First-principles data

formula, space group, method, softest optical mode frequency at q = 0 (negative if unstable) [cm^-1]
CrFe5Ni6, C2/m, MEAM (force field), 49.34